We ran r2SCAN ΔSCF on r2SCAN+rVV10 geometries on an O atom (in CH4GaO; bonded to H and Ga, and to Ga of the surface) of the adsorbed product of the step O-GaMe2* + H2O → O-GaMe(OH)* + CH4 (earlier: GaMe3 binds at O-H and loses Me as CH4) on amorphous InGaZnO4 with 6.9 OH per nm² (coverage 0.86 per nm²) (remark: its lab check passed, but had no case like this; one small patch, and a learned potential made the glass; the surface is metastable, as it has a lower form; the product may have lower forms) and found that its O 1s XPS peak position on a binding-energy scale zeroed at the adsorbate-free surface's vacuum level and calibrated with one measured line is 537.67 eV, its O 1s binding energy shift relative to the substrate peak is 3.13 eV, its O 1s XPS shift due to initial-state effects, measured from the substrate's own peak is 1.50 eV and its final-state component of the O 1s CLS (referenced to the substrate line) is 1.63 eV.

We ran harmonic transition-state theory on r2SCAN+rVV10//rev-vdW-DF2 on CH2C(C)CH* dissociation into CH2CC* and CH* on Ru(0001) with 3.9 preadsorbed CN per nm² (lateral cell area: 1.02 nm²) (remark: the same calculation in rev-vdW-DF2 missed its lab check on clean surfaces' barriers) and found that its log10 of the forward rate constant in s⁻¹ at 200 °C is 6.0, its log10 of the forward rate constant in s⁻¹ at 300 °C is 7.3 and its log10 of the forward rate constant in s⁻¹ at 400 °C is 8.3.

We ran transition-state theory on ωB97M-V//r2SCAN+rVV10 on the reaction [C2H2N3]* + Mo(CO)6 → [C2H2N3]Mo(CO)5* + CO at a full inhibitor layer of 1,2,4-triazole (bound by triazole + OH* → C2H2N3* + H2O; 3.4 per nm²) on amorphous SiO2 surface bearing 4.1 OH groups per nm² (A = 1.45 nm², P = 10 Pa) (remark: not checked against measurements; an unconfirmed saddle; one patch of a glass that a learned potential made; the slab has a lower form; with estimated vibrations) and found that its log10(r_net / s⁻¹) per site at 150 °C, competing reactions neglected is -9.1, its log10(r_net / s⁻¹) per site at 250 °C, competing reactions neglected is -7.3 and its log10(r_net / s⁻¹) per site at 350 °C, competing reactions neglected is -6.0.

We ran r2SCAN+rVV10//rev-vdW-DF2 on the C(CH3)CH2CH2CH2CH2CH ring adsorbed on Mo(110) (remark: the same calculation in rev-vdW-DF2 missed its lab check on binding energies) and found that its Gibbs free energy change on adsorption (harmonic) at 200 °C and 10 Pa is -0.46 eV, its Gibbs free energy change on adsorption (harmonic) at 300 °C and 10 Pa is -0.17 eV and its Gibbs free energy change on adsorption (harmonic) at 400 °C and 10 Pa is 0.12 eV.

We ran RPBE//r2SCAN+rVV10 on the ligand transfer F* + BCl3 → Cl* + BFCl2, which hands Cl to a top Hf atom (originally bonded to 5 F and 3 O) on HfO2(-111) (monoclinic, fluorinated surface, 18.3 F/nm²) (A = 1.31 nm² per surface cell) (remark: not checked against measurements; a surface atom is also pulled from its site; the product has a lower form; the starting site has a lower form; the surface is metastable, as it has a lower form) and found that its reaction energy at infinite separation of both reactants and products is -0.92 eV and its product desorption energy is -0.63 eV.